{"compound": "hydroxylated h-La2O3(0001) with 10.0 OH nm⁻²", "system": "Cl atom (bonded to La of the surface; accepting 4 H bonds from O; one of 2 alike) of reacted SiH2Cl2 (split into SiH2 (on O) and 2 × Cl (on La)), 0.83 nm⁻² coverage", "method": "r²SCAN+rVV10", "remark": "one of several forms of this termination; the surface is metastable, as it has a lower form; other products may be lower", "bond length Cl-La (to the surface) [Å]": 3.12, "shortest hydrogen-bond length from H to its acceptor (accepted from O) [Å]": 1.90, "height above the adsorbate-free surface's top heavy atom [Å]": 1.4}